Q: What does DFT-r2SCAN give for cubic BaCl2 (space group Fm-3m) (-0.75% uniaxial strain along [001])?
A: The hole effective mass (harmonic mean over directions) is 1.241 m₀.

Q: What does PBE+D3(BJ) give for AuBiBr4 (space group Cmmm) (remark: doubtful)?
A: The hole effective mass (harmonic mean over directions) is 0.986 m₀.